Calculated properties

harmonic transition-state theory on RPBE//rev-vdW-DF2 gives decomposition of surface-bound SiH2F to SiH2* and F* on Ru/Si-terminated CsCl-type RuSi (110) a log10 of the forward rate constant in s⁻¹ (200 °C) of 2.6, a log10 of the forward rate constant in s⁻¹ (300 °C) of 4.3, a log10 of the forward rate constant in s⁻¹ (400 °C) of 5.5 and a log10 of the backward rate constant in s⁻¹ (300 °C, per site at unit coverages) of 11.2.
r2SCAN+rVV10 predicts that polar orthorhombic (Pca21) HfO2 with Cd on 9.38% of the cation sites and compensating vacancies on 4.69% of the O sites (stress-free, one quasi-random Hf29Cd3O61 cell) has a mean Born effective charge of Cd of 2.50 e, a mean Born effective charge of Hf of 5.14 e and a mean Born effective charge of O of -2.56 e.
ωB97M(2)//PBE0-D3(BJ) predicts that the gas-phase reaction SnMe3(CH2Ph) → SnMe3 + CH2Ph has a bond dissociation enthalpy at 298 K of 253.5 kJ/mol.
RPBE predicts that Mn on Fe's site in bcc Fe (Im-3m) (remark: this method missed its lab check) has an isotropic principal value of the elastic dipole (positive if it expands the crystal) of 4.2 eV.
r2SCAN gives the (100) 180° domain wall in orthorhombic Pca21 ZrO2 (with the tetragonal pattern kept and the polar layers in register, at -1% biaxial strain across the polar axis) (remark: not checked against measurements) a wall energy of 210.9 mJ/m², a barrier for the whole wall to move one step (with oxygen staying in its cation tetrahedron) of 59.4 mJ/m² and a change in polarization across the wall (with oxygen staying in its cation tetrahedron) of 110.6 μC/cm².
transition-state theory on optB88-vdW//r2SCAN+rVV10 gives W(CO)6 adsorbed on a full inhibitor layer of butanethiol (bound by BuSH → C4H9S* + ½ H2; 5.6 per nm²), less one molecule per cell, on clean TiN (100) facet (1.78 nm² cell) (remark: not checked against measurements; a structure isn't fully relaxed; the reference layer relaxed to a lower form; with estimated vibrations) a Arrhenius activation energy of molecular desorption (250 °C) of 0.52 eV, a log10 of the rate constant of molecular desorption in s⁻¹ (150 °C) of 10.4, a log10 of the rate constant of molecular desorption in s⁻¹ (250 °C) of 11.6 and a log10 of the rate constant of molecular desorption in s⁻¹ (350 °C) of 12.3.
harmonic transition-state theory on rev-vdW-DF2 gives the reaction Mo(CH2CHCH2)Cp(CO)2* → Mo(cyclo[CCHCHCHCH])(CH2CHCH2)(CO)2* + H* on Mo(110) precovered with 4.6 H per nm² (1.75 nm² cell) (remark: this method missed its lab check on clean surfaces' barriers; the barrier may be far too high, as the path may not begin at the reactant's lowest pose; may be too fast, as any rise to the separated fragments isn't counted) a log10 of the reaction probability per collision from the gas (300 °C, if the layer doesn't block it) of 0.0.
scalar-relativistic PBE0 gives an isolated pair of neutral B and F atoms (lowest electronic state found, relative to the separate atoms) (remark: not checked against measurements) an interaction energy (0.6 Å apart) of 69.17 eV, an interaction energy (0.7 Å apart) of 31.27 eV, an interaction energy (0.8 Å apart) of 11.17 eV, an interaction energy (0.9 Å apart) of 0.738 eV, an interaction energy (1 Å apart) of -4.455 eV and an interaction energy (1.1 Å apart) of -6.822 eV.
RPBE//rev-vdW-DF2 gives the reaction Ir(MeCp)(chd)* → Ir(MeCp)* + chd* on Ir(211) (chd: 1,3-cyclohexadiene) (remark: DFT didn't follow the whole path; an earlier saddle may be higher) an activation barrier from the adsorbed reactant of 0.52 eV and an energy of the transition state relative to the gas-phase reactant of -1.43 eV.
HISS gives a S_O-Va_O pair in low quartz (SiO2) (net spin 1 μB at charge -1 and 0 μB at charge -2, in a metastable form at charge -1) (remark: the same atoms are lower as another defect; it has rearranged away from the named sites) a mass-weighted displacement ΔQ between the charge states (-1/-2) of 10.73 amu^½ Å and a largest displacement of an atom between the charge states (-1/-2) of 1.00 Å.
PBE0-D3(BJ)/SMD//B3LYP-D4 gives the aqueous reaction Si(NHSiH3)2(OH)-NHSiH3 + H2F3⁻ (Si–N scission, SiN_x cluster model) (3 further explicit waters, etchant at 1 mol/L, associative path) (remark: this method missed its lab check; ωB97M-V's Si-N barriers are far below those from measured etch rates) a Gibbs energy barrier at 25 °C (largest rise from the reactants or any minimum reached first) of 50.5 kJ/mol and a log10 of the Eyring rate per bond in s⁻¹ (25 °C, 1 mol/L of etchant) of 4.0.
RPBE//rev-vdW-DF2 predicts that the reaction Me-amd* → CH3NC(CH3)NCH2* + H* on Ni/Si-terminated NiSi(111) (Me-amd: N,N'-dimethylacetamidinate) (remark: not checked against measurements) has a reaction energy (each species adsorbed separately) of -0.03 eV.
PBEsol predicts that wurtzite Al0.67Sc0.33N with Mg on 8.33% of the cation sites and Ti on 8.33% of the cation sites (stress-free, one quasi-random Al24Sc16Ti4Mg4N48 cell, single domain) (remark: the same calculation in r2SCAN+rVV10 missed its lab check; functionals disagree widely) has a piezoelectric constant d33,f of a clamped film (along c) of 42.89 pm/V.
LDA predicts that wurtzite GaN doped with 4.17% Sc on the cation sites (stress-free, one quasi-random Ga46Sc2N48 cell, uniform polarization reversal through the layered hexagonal structure) (remark: the same calculation in r2SCAN+rVV10 missed its lab check; real films switch at far lower fields) has an intrinsic coercive field from the path's steepest slope (forward) of 38.9 MV/cm and an intrinsic coercive field from the path's steepest slope (backward) of 38.9 MV/cm.
HSE06 gives a vacancy of N next to a vacancy of Si in β-Si3N4 (P63/m) (charge 0, spin 1/2, on the N site with 3 Si at a mean 1.73 Å, about Cs symmetry, nucleus: N with 2 Si at 1.71 Å, with the most spin) a principal ¹⁴N hyperfine value (smallest in size) of 2.95 MHz, a principal ¹⁴N hyperfine value (middle in size) of 3.87 MHz, a principal ¹⁴N hyperfine value (largest in size) of 111 MHz and a core-polarization part of the isotropic ¹⁴N hyperfine coupling of -35.6 MHz.
ωB97M-V//ωB97X-D3(BJ) predicts that the gas-phase dissociation SiH2I⁺ → SiHI⁺ + H (remark: not checked against measurements) has a dissociation energy at 0 K of 3.63 eV.
optB88-vdW//rev-vdW-DF2 gives the reaction CH3C(CH3)CHC(CH3)CH3* → Hdmpd* + H* on Ru(10-15) (Hdmpd: 2,4-dimethyl-1,3-pentadiene) (remark: the same calculation in rev-vdW-DF2 missed its lab check) an activation barrier from the adsorbed reactant of 0.26 eV.
r2SCAN+rVV10 gives monoclinic (P21/c) Hf0.5Zr0.5O2 with Sc on 6.25% of the cation sites and compensating vacancies on 1.56% of the O sites (clamped to the polar phase's (111) plane at -2% biaxial strain, in its own lowest orientation, one quasi-random Hf15Zr15Sc2O63 cell) (remark: the monoclinic phase is strongly distorted) a density of 7.781 g/cm³ and an effective polar phonon frequency of 310 cm-1.
rev-vdW-DF2 predicts that CH3C(N)CH2O_ads on copper (111) (remark: this method missed its lab check) has a formation energy (against CH4(g), NH3(g), H2O(g) and H2(g)) of 3.80 eV.
transition-state theory on HSE06-D3(BJ)//r2SCAN+rVV10 gives the reaction O-H* + Mo(NtBu)2(NMe2)2 → O-Mo(NtBu)2(NMe2)* + HNMe2 (Mo(NtBu)2(NMe2)2 = bis(tert-butylimido)bis(dimethylamido)molybdenum) at a full inhibitor layer of bis(dimethylamino)dimethylsilane (bound by SiMe2(NMe2)2 + H* → SiC4H12N* + C2H7N; 1.8 per nm²) on a-Al2O3 (7.2 OH/nm²) (1.11 nm² cell, gas at 10 Pa) (remark: not checked against measurements; an unconfirmed saddle; crowded by its periodic images; one patch of a glass that a learned potential made; the slab has a lower form; with estimated vibrations) a Arrhenius activation energy of the reaction from the adsorbed state (250 °C) of 1.22 eV and a log10 of the rate constant of the reaction from the adsorbed state in s⁻¹ (250 °C) of -2.2.
r2SCAN on HSE06 geometries gives the N_i defect in InGaZnO4 (indium gallium zinc oxide) (P2/m) (Ga and Zn ordered in rows, charge +1, spin 1, about Cs symmetry, nucleus: In with 6 O at 2.10 to 2.31 Å, 2.95 Å from the atom with the most spin) (remark: this charge is never the stable one) a quadrupole coupling eQVzz/h of ¹¹⁵In of 196 MHz and a net spin on the atom (in its Voronoi cell) of 0.008 electrons.
scalar-relativistic PBE0 predicts that an isolated neutral O–Pd atom pair (lowest electronic state found, classical scattering by the repulsive part of the potential, by centre-of-mass energy) (remark: not checked against measurements) has a momentum-transfer cross section (at 100 eV) of 2.62 Å², a momentum-transfer cross section (at 300 eV) of 1.59 Å², a momentum-transfer cross section (at 1000 eV) of 0.826 Å² and a momentum-transfer cross section (at 3000 eV) of 0.378 Å².
r2SCAN gives a Si DB backed by three Si atoms near the Si(001)/SiO2 interface, interface model 3 (0.8 Å into the Si from interface 2, total charge -1, reaction: Si-H + H in a bond of the channel → bare Si + H2) (remark: one path at one site in one model; the bonds that change differ from those named; the products have a lower arrangement; the same calculation in HSE06 missed its lab check) a reverse barrier of 0.43 eV.
harmonic transition-state theory on rev-vdW-DF2 predicts that the dissociation of SiH2I2* into SiHI2* and H* on the Si-terminated TiSi(210) surface (lattice parameters b < c < a) (remark: this method missed its lab check on barriers; it probably has a faster way to split) has a log10 of the forward rate constant in s⁻¹ (200 °C) of 10.7, a log10 of the forward rate constant in s⁻¹ (300 °C) of 11.1, a log10 of the forward rate constant in s⁻¹ (400 °C) of 11.4 and a log10 of the reaction probability per collision from the gas (300 °C) of 0.0.
DD-r2SCAN gives the Pt_Ga defect in wurtzite GaN (net spin 3 μB at charge 0 and 2 μB at charge -1) (remark: the carrier changes its orbital on the way; from an extrapolated curve; such barriers missed their lab check, and real ones can be far lower) a classical capture barrier from the configuration-coordinate curves (electron capture at charge 0) of 0.07 eV.
r2SCAN gives the Hg_Hf defect in monoclinic HfO2 (net spin 0 μB at charge 0 and 1 μB at charge -1) (remark: a lower electronic state was found; one vibration describes it poorly; from an extrapolated curve; such barriers missed their lab check, and real ones can be far lower) a classical capture barrier from the configuration-coordinate curves (electron capture at charge 0) of 0.01 eV.
r2SCAN+rVV10 gives ZB Al0.67Sc0.33N containing germanium dopants on 6.25% of cation sites and compensating cation vacancies at a site fraction of 2.08% (stress-free, one quasi-random Al28Sc16Ge3N48 cell) a volume per cation site of 23.42 Å³.
r2SCAN gives a Zn atom (bonded to 4 O; to 5 O without the defect; 2.12 Å from the defect) at interstitial H (charge -1; as a hydroxyl; nearest metals Zn at 2.1 Å, In at 2.4 Å, Zn at 2.5 Å, Zn at 2.6 Å and Zn at 2.9 Å) in a-InGaZnO (In:Ga:Zn = 5:1:6) (remark: such values missed their lab check; a learned potential made the glass; the structure isn't a minimum in HSE06; it may ionize in a larger cell; metals trap two of the electrons, and in HSE06 such forms are almost never as stable as charge +1; includes a lasting rearrangement of the glass) a quadrupole coupling C_Q of ⁶⁷Zn of -26.4 MHz and a field-gradient asymmetry η of 0.72.
LDA gives Al0.75Sc0.25N in the flat-layer P6_3/mmc-type hexagonal structure (planarity imposed), 33.3% of cation sites occupied by Ga (stress-free, one quasi-random Al20Ga16Sc12N48 cell) a lattice constant a of 3.383 Å and a lattice constant c of 4.336 Å.
binary-encounter-Bethe (BEB) theory on Hartree-Fock orbitals with an ωB97M-V threshold predicts that gaseous Au(CNMe) (name: (methyl isocyanide)gold) (remark: not checked against measurements; Hartree-Fock's electronic state may differ from DFT's) has a total electron-impact ionization cross section at 50 eV of 11.7 Å², a total electron-impact ionization cross section at 70 eV of 12.3 Å², a total electron-impact ionization cross section at 100 eV of 12.1 Å², a total electron-impact ionization cross section at 200 eV of 9.79 Å², a total electron-impact ionization cross section at 500 eV of 5.89 Å² and a total electron-impact ionization cross section at 1000 eV of 3.61 Å².
HSE06 predicts that an Au_Si-Sb_Si pair in diamond cubic Si (Fd-3m) (net spin 1 μB at charge +1 and 2 μB at charge 0) (remark: the spin is unsure; such values missed their lab check) has a relaxation energy (charge +1, from the geometry of charge 0) of 0.11 eV, a Huang Rhys factor (charge +1, from the geometry of charge 0) of 6.9, an effective phonon energy (charge +1, along the +1/0 configuration coordinate) of 16 meV, a relaxation energy (charge 0, from the geometry of charge +1) of 0.12 eV, a Huang Rhys factor (charge 0, from the geometry of charge +1) of 7.4 and an effective phonon energy (charge 0, along the +1/0 configuration coordinate) of 17 meV.
LAK on r2SCAN geometries predicts that an In atom (bonded to 6 O at 2.15 to 2.31 Å) in amorphous In-Zn mixed oxide with a molar In-to-Zn ratio of 1:1 (defect-free, quenched sample 4) (remark: such values missed their lab check, which had only other elements; a learned potential made the glass) has a quadrupole coupling C_Q of ¹¹⁵In of 102 MHz.